Calculations on gaseous PbMe⁻ (triplet, anion of: methyllead) with ωB97M-V//ωB97X-D3(BJ) (remark: the singlet is spin-contaminated, so the true gap is probably about twice this) yield a singlet–triplet electronic energy gap (ES − ET) of 0.17 eV.

Calculations on gaseous Ta(OH)2⁺ (triplet, cation of: dihydroxotantalum) with PBE0-D3(BJ)//ωB97X-D3(BJ) (remark: the singlet is spin-contaminated, so the true gap may differ much; a ground state's spin is unsure) yield a singlet–triplet electronic energy gap (ES − ET) of 0.11 eV.

Calculations on gaseous Ni(MeCp)⁻ (triplet, anion of: (methylcyclopentadienyl)nickel) with ωB97M-V//ωB97X-D3(BJ) (remark: the singlet is spin-contaminated, so the true gap is probably about twice this; a ground state's spin is unsure) yield a singlet–triplet electronic energy gap (ES − ET) of 0.07 eV.

With r2SCAN-D4//ωB97X-D3(BJ), we obtain for gaseous Ir(NH2)2⁺ (triplet, cation of: diamidoiridium) (remark: the singlet is spin-contaminated, so the true gap is probably about twice this; a ground state's spin is unsure) a singlet–triplet electronic energy gap (ES − ET) of 0.12 eV.

Calculations on gaseous WF2Cl⁻ (triplet, anion of: chlorodifluorotungsten) with PBE0-D3(BJ)//ωB97X-D3(BJ) (remark: the singlet is spin-contaminated, so the true gap is probably about twice this) yield a singlet–triplet electronic energy gap (ES − ET) of 0.33 eV.

With r2SCAN-D4//ωB97X-D3(BJ), we obtain for gaseous MoMeF3 (name: trifluoro(methyl)molybdenum) (remark: the singlet is spin-contaminated, so the true gap is probably about twice this) a singlet–triplet electronic energy gap (ES − ET) of 0.45 eV.

Calculations on gaseous NbFCl⁻ (triplet, anion of: chlorofluoroniobium) with PBE0-D3(BJ)//ωB97X-D3(BJ) (remark: the singlet is spin-contaminated, so the true gap is probably about twice this; a ground state's spin is unsure) yield a singlet–triplet electronic energy gap (ES − ET) of 0.22 eV.

Calculations on gaseous RuMeF2⁻ (triplet, anion of: difluoro(methyl)ruthenium) with PBE0-D3(BJ)//ωB97X-D3(BJ) (remark: the singlet is spin-contaminated, so the true gap is probably about twice this) yield a singlet–triplet electronic energy gap (ES − ET) of 0.40 eV.

With r2SCAN-D4//ωB97X-D3(BJ), we obtain for gaseous RuOCl3⁺ (triplet, cation of: trichlorooxoruthenium) (remark: the singlet is spin-contaminated, so the true gap is probably about twice this) a singlet–triplet electronic energy gap (ES − ET) of 0.21 eV.

With r2SCAN-D4//ωB97X-D3(BJ), we obtain for gaseous Ta(NEtMe) (name: (ethylmethylamido)tantalum) (remark: the singlet is spin-contaminated, so the true gap is probably about twice this) a singlet–triplet electronic energy gap (ES − ET) of 0.31 eV.

Calculations on gaseous TiCl2(OtBu)⁻ (triplet, anion of: (tert-butoxo)dichlorotitanium) with PBE0-D3(BJ)//ωB97X-D3(BJ) (remark: the singlet is spin-contaminated, so the true gap may differ much) yield a singlet–triplet electronic energy gap (ES − ET) of 0.24 eV.

Calculations on gaseous MoSCl⁺ (triplet, cation of: chlorosulfidomolybdenum) with r2SCAN-D4//ωB97X-D3(BJ) (remark: the singlet is spin-contaminated, so the true gap is probably about twice this) yield a singlet–triplet electronic energy gap (ES − ET) of 0.28 eV.

With PBE0-D3(BJ)//ωB97X-D3(BJ), we obtain for gaseous MoOCl2 (name: dichlorooxomolybdenum) (remark: the singlet is spin-contaminated, so the true gap is probably about twice this) a singlet–triplet electronic energy gap (ES − ET) of 0.29 eV.

With B2GP-PLYP-D3(BJ)//ωB97X-D3(BJ), we obtain for gaseous RhI4⁺ (triplet, rearranged, cation of: rhodium tetraiodide) (remark: the singlet is spin-contaminated, so the true gap is probably about twice this; a ground state's spin is unsure) a singlet–triplet electronic energy gap (ES − ET) of 0.00 eV.

Calculations on gaseous Zn(NMe2)⁺ (triplet, cation of: (dimethylamido)zinc) with r2SCAN-D4//ωB97X-D3(BJ) (remark: the singlet is spin-contaminated, so the true gap is probably about twice this) yield a singlet–triplet electronic energy gap (ES − ET) of 0.13 eV.

With ωB97M-V//ωB97X-D3(BJ), we obtain for gaseous Mn(CO)3⁻ (triplet, anion of: tricarbonylmanganese) (remark: the singlet is spin-contaminated, so the true gap may differ much; a ground state's spin is unsure; spin-contaminated) a singlet–triplet electronic energy gap (ES − ET) of 0.29 eV.